Computed values

According to r²SCAN, substitutional Ag at the Σ5(310)[001] symmetric tilt grain boundary in fcc Cu (one Ag atom per 0.20 nm² of boundary, pulled along its normal at 0 K with the lateral lattice held, 40-site bicrystal 3.6 Å across at its narrowest with boundaries 12 Å apart, strain counted from the clean bicrystal's length, tension positive) (remark: not fully relaxed) has a normal stress (at 18% strain) of 10.9 GPa.

According to RPBE, a perfect crystal of hcp Ru (pulled normal to (11-21) at 0 K with the lateral lattice held and no shear, in its smallest cell, which allows no slip, tension positive) has a normal stress (at 30% strain) of 36.8 GPa.

At the PBEsol level, the fcc aluminum Σ9 (221)[1-10] symmetric tilt grain boundary (pulled along its normal at 0 K with the lateral lattice held, 80-site bicrystal 5.6 Å across at its narrowest with boundaries 14 Å apart, 450 eV cutoff, strain counted from the clean bicrystal's length, tension positive) shows a normal stress (at 18% strain) of 8.8 GPa.

At the RPBE level, Sn substituting for Au at the Σ9 (221)[1-10] symmetric tilt grain boundary in fcc Au (one Sn atom per 0.51 nm² of boundary, pulled along its normal at 0 K with the lateral lattice held, 76-site bicrystal 5.8 Å across at its narrowest with boundaries 13 Å apart, strain counted from the clean bicrystal's length, tension positive) (remark: not fully relaxed) shows a normal stress (at 11.25% strain) of 4.0 GPa, a normal stress (at 15% strain) of 4.0 GPa and a normal stress (at 18% strain) of 4.0 GPa.

According to PBEsol, the fcc iridium Σ9 (221)[1-10] symmetric tilt grain boundary (pulled along its normal at 0 K with the lateral lattice held, 76-site bicrystal 5.4 Å across at its narrowest with boundaries 13 Å apart, 450 eV cutoff, strain counted from the clean bicrystal's length, tension positive) has a normal stress (at 0% strain) of 0.3 GPa, a normal stress (at 3% strain) of 16.2 GPa, a normal stress (at 6% strain) of 28.1 GPa, a normal stress (at 9% strain) of 35.1 GPa and a normal stress (at 9.75% strain) of 35.8 GPa.

At the RPBE level, the Σ3 (112)[1-10] STGB in NiAl (CsCl structure) (pulled along its normal at 0 K with the lateral lattice held, 44-site bicrystal 4.0 Å across at its narrowest with boundaries 13 Å apart, 450 eV cutoff, strain counted from the clean bicrystal's length, tension positive) (remark: not fully relaxed) shows a normal stress (at 16.5% strain) of 12.7 GPa and a normal stress (at 18% strain) of 14.1 GPa.

According to RPBE, the Σ3 (111)[1-10] STGB in fcc Ag (pulled along its normal at 0 K with the lateral lattice held, 12-site bicrystal 2.9 Å across at its narrowest with boundaries 14 Å apart, 450 eV cutoff, strain counted from the clean bicrystal's length, tension positive) has a normal stress (at 0% strain) of -0.9 GPa, a normal stress (at 3% strain) of 2.4 GPa, a normal stress (at 6% strain) of 4.9 GPa, a normal stress (at 9% strain) of 6.9 GPa, a normal stress (at 12% strain) of 8.4 GPa and a normal stress (at 15% strain) of 9.2 GPa.